Calculated properties

Rb2NpTa3O12 in R-3m
functional: HSE06
calculated band gap: 2.5 eV

Sc6BS5 in C2/m
functional: r2SCAN
elastic constant (C46): 15.7 GPa

rubidium barium calcium bromide Rb2BaCaBr6 in P2_1/c
functional: r2SCAN+rVV10
quadrupole coupling size (Ba): 7.95 MHz
highest NQR line (Ba): 4.21 MHz
field gradient Vzz (Ca): 0.41 ×10²¹ V/m²
field gradient's asymmetry (Ca): 0.09
quadrupole coupling size (Ca): 0.406 MHz
highest NQR line (Ca): 0.087 MHz

yttrium bismuth antimonide Y5BiSb4 in R-3m
functional: r2SCAN+rVV10
interband ε2 (3 eV): 11
interband ε2 (5 eV): 10

rubidium potassium ruthenium oxide Rb3KRu2O8 in P-3m1
functional: r2SCAN
mean electron effective mass: 11.00 electron masses

C4H8N2O4 in Pbca
functional: r2SCAN+rVV10
electron density of states mass: 3.1 m_e
effective density of conduction states at 300 K: 1.4e+20 per cm³
distance to the next conduction band: 0.00 eV
hole mass: 3.3 m_e
hole density of states mass: 3.6 m_e
effective density of valence states at 300 K: 1.7e+20 per cm³

Co-Ir-Zn-Ga compound CoIrZnGa in F-43m
functional: r2SCAN
formation energy: -0.3 eV per atom

Na3InCr2O6 in C2/m
functional: r2SCAN+U
magnetisation: 0.53 T

Y-Ag-Zn compound Y3Ag2Zn4 in C2/m
functional: r2SCAN
formation energy: -0.4 eV per atom

zirconium tantalum nitride ZrTa3N6 in P2_1/m
functional: r2SCAN
shear modulus: 150 GPa
Young's modulus: 386 GPa
Poisson ratio: 0.28
density: 10.9 g/cm³
hydrostatic bulk modulus: 295 GPa
universal anisotropy index: 0.21

Fe-Ni-Rh compound Fe2NiRh in Cmmm
functional: r2SCAN
field gradient Vzz (Rh): -3.25 ×10²¹ V/m²
field gradient's asymmetry (Rh): 0.31

Co3Ni3Ir in P63/m
functional: r2SCAN
mean Bader charge (Co): 0.29 e
mean Bader charge (Ni): -0.03 e
mean Bader charge (Ir): -0.77 e

strontium palladium phosphide Sr3Pd4P4 in Pmmm
functional: r2SCAN
plasma frequency: 3.04 eV
rms Fermi velocity: 5.24 ×10⁵ m/s
resistivity times mean free path: 29.2 ×10⁻¹⁶ Ω m²
lowest plasma frequency: 2.56 eV
highest plasma frequency: 3.71 eV
resistivity times mean free path along best axis: 20.8 ×10⁻¹⁶ Ω m²

Ag2CuBrCl2 in Cmc21
functional: HSE06
calculated band gap: 2.3 eV

Pd-Cu-Ag compound PdCu2Ag in P4/mmm
functional: r2SCAN
interband ε2 (3 eV): 9.0
interband ε2 (5 eV): 4.8

Ca4CuZn3 in Pmm2
functional: r2SCAN
absorption of a small sphere in water (400 to 700 nm): 43 μm²/μm³
absorption of a small sphere in water (700 to 1350 nm): 4.1 μm²/μm³